Calculated properties

The reaction O-Sb(NMe2)2* + H → O-Sb(NMe2)(NMeCH2)* + H2 (hydrogen abstraction by a radical; following O-H* + Sb(NMe2)3 → O-Sb(NMe2)2* + HNMe2; the grafted Sb is bonded to one O of the surface) on hydroxylated α-cristobalite SiO₂(101) with 4.9 single silanols per nm² (1.63 nm² simulation cell) was studied in transition-state theory on RPBE//r2SCAN+rVV10 (remark: not checked against measurements), where its common logarithm of the barrier-crossing frequency per free site, in s⁻¹, from the gas at 1 Torr and 100 °C equals 5.7, its common logarithm of the barrier-crossing frequency per free site, in s⁻¹, from the gas at 1 Torr and 200 °C equals 5.5, its common logarithm of the barrier-crossing frequency per free site, in s⁻¹, from the gas at 1 Torr and 300 °C equals 5.5 and its common logarithm of the barrier-crossing frequency per free site, in s⁻¹, from the gas at 1 Torr and 400 °C equals 5.4. The ligand transfer F* + SiBr4 → Br* + SiFBr3, which hands Br to a top Al atom (originally bonded to 3 O and 3 F) on fluorine-passivated α-Al₂O₃(0001) with 15.3 fluorine atoms per nm² (in-plane supercell area: 1.37 nm2) was studied in transition-state theory on r2SCAN+rVV10 (remark: this method missed its lab check on barriers; a higher saddle may lie on the way; a surface atom is also pulled from its site), where its log10 of the gas-surface reaction rate per open site in s⁻¹ at 1 Torr and 150 °C, gas phase as the initial state equals -33.5, its log10 of the gas-surface reaction rate per open site in s⁻¹ at 1 Torr and 250 °C, gas phase as the initial state equals -26.8, its log10 of the gas-surface reaction rate per open site in s⁻¹ at 1 Torr and 350 °C, gas phase as the initial state equals -22.3, its log10 k (k in s⁻¹) at 150 °C, starting from the adsorbed state equals -25.1, its log10 k (k in s⁻¹) at 250 °C, starting from the adsorbed state equals -17.8 and its log10 k (k in s⁻¹) at 350 °C, starting from the adsorbed state equals -12.9. The reaction SiH3CH3(g) → SiH2CH3* + H* (dissociative adsorption) at two top atoms that face each other across a trough (bare Si and bare Si) on Si(110) with H termination away from the reaction site (1.25 nm² simulation cell) was studied in transition-state theory on RPBE//r2SCAN+rVV10 (remark: r2SCAN+rVV10 missed its lab check on barriers), where its common logarithm of the barrier-crossing frequency per free site, in s⁻¹, from the gas at 1 Torr and 400 °C equals -0.8, its common logarithm of the barrier-crossing frequency per free site, in s⁻¹, from the gas at 1 Torr and 600 °C equals -0.2, its common logarithm of the barrier-crossing frequency per free site, in s⁻¹, from the gas at 1 Torr and 800 °C equals 0.2 and its common logarithm of the barrier-crossing frequency per free site, in s⁻¹, from the gas at 1 Torr and 1000 °C equals 0.6. The reaction BH3(g) + Cl* → BH2* + HCl(g) (exchange with a surface group; the two bonds swap partners) at a surface Ge atom on Cl-terminated Ge(111) (1.25 nm² simulation cell) was studied in transition-state theory on HSE06-D3(BJ)//r2SCAN+rVV10 (remark: not checked against measurements), where its common logarithm of the barrier-crossing frequency per free site, in s⁻¹, from the gas at 1 Torr and 300 °C equals -13.2, its common logarithm of the barrier-crossing frequency per free site, in s⁻¹, from the gas at 1 Torr and 400 °C equals -10.9 and its common logarithm of the barrier-crossing frequency per free site, in s⁻¹, from the gas at 1 Torr and 500 °C equals -9.2. The reaction GaCl(g) + H* → GaHCl* (insertion in a surface bond) at a surface N atom on GaN(000-1) surface with hydrogen adatoms (H adatoms at 0.75 per surface atom, 1.05 nm² cell) was studied in transition-state theory on HSE06-D3(BJ)//r2SCAN+rVV10 (remark: not checked against measurements), where its common logarithm of the barrier-crossing frequency per free site, in s⁻¹, from the gas at 1 Torr and 700 °C equals 1.5, its common logarithm of the barrier-crossing frequency per free site, in s⁻¹, from the gas at 1 Torr and 900 °C equals 1.8, its common logarithm of the barrier-crossing frequency per free site, in s⁻¹, from the gas at 1 Torr and 1100 °C equals 2.0, its log10 k (s⁻¹) for barrier crossing from the adsorbed state, 700 °C equals 3.6, its log10 k (s⁻¹) for barrier crossing from the adsorbed state, 900 °C equals 5.2 and its log10 k (s⁻¹) for barrier crossing from the adsorbed state, 1100 °C equals 6.3. Within transition-state theory on HSE06-D3(BJ)//r2SCAN+rVV10, the reaction O-TaCl4* + H2O → O-TaCl3(OH)* + HCl (co-reactant's ligand exchange; following O-H* + TaCl5 → O-TaCl4* + HCl; the grafted Ta is bonded to two O of the surface) on hydroxylated monoclinic HfO2(001), with 7.6 bridging OH per nm² (1.06 nm² cell) (remark: r2SCAN+rVV10 missed its lab check on barriers; a higher saddle may lie on the way; the barrier may be largely the molecule's release from another site; the products lie above the transition state) is found to have a common logarithm of the reaction rate in s⁻¹ per open site under 1 Torr of reactant gas at 300 °C of 2.9, a common logarithm of the reaction rate in s⁻¹ per open site under 1 Torr of reactant gas at 400 °C of 3.0, a log10 k for the surface reaction of the adsorbed reactant (k in s⁻¹, 100 °C) of -1.3, a log10 k for the surface reaction of the adsorbed reactant (k in s⁻¹, 200 °C) of 2.0, a log10 k for the surface reaction of the adsorbed reactant (k in s⁻¹, 300 °C) of 4.2 and a log10 k for the surface reaction of the adsorbed reactant (k in s⁻¹, 400 °C) of 5.7. Within transition-state theory on r2SCAN+rVV10, the ligand transfer F* + BCl3 → Cl* + BFCl2, which hands Cl to a top Hf atom (originally bonded to 6 F; already with 2 Cl in place of as many F) on HfF₄ (100) (in-plane supercell area: 1.52 nm2) (remark: this method missed its lab check on barriers; other bonds change too) is found to have a log10 of the gas-surface reaction rate per open site in s⁻¹ at 1 Torr and 150 °C, gas phase as the initial state of -2.3, a log10 of the gas-surface reaction rate per open site in s⁻¹ at 1 Torr and 250 °C, gas phase as the initial state of -1.6, a log10 of the gas-surface reaction rate per open site in s⁻¹ at 1 Torr and 350 °C, gas phase as the initial state of -1.2, a log10 k (k in s⁻¹) at 150 °C, starting from the adsorbed state of 5.2, a log10 k (k in s⁻¹) at 250 °C, starting from the adsorbed state of 6.4 and a log10 k (k in s⁻¹) at 350 °C, starting from the adsorbed state of 7.2.